Calculations on randomly placed Pd atoms on Ni sites in NiAl in Pm-3m (6.1 per 100 lattice sites, or 12% of the Ni sites) with DFT (PBEsol) yield a shortest Pd–Pd distance of 2.89 Å, a minimum Pd–Ni nearest-neighbor distance of 2.83 Å, a minimum Pd–Al nearest-neighbor distance of 2.50 Å, a shortest Ni–Ni distance of 2.80 Å, a minimum Ni–Al nearest-neighbor distance of 2.43 Å and a shortest Al–Al distance of 2.73 Å.
With DFT (PBEsol), we obtain for randomly placed Pd atoms on Ru sites in ruthenium metal in P6₃/mmc (3.1 per 100 lattice sites) a shortest Pd–Pd distance of 2.66 Å, a minimum Pd–Ru nearest-neighbor distance of 2.64 Å and a shortest Ru–Ru distance of 2.57 Å.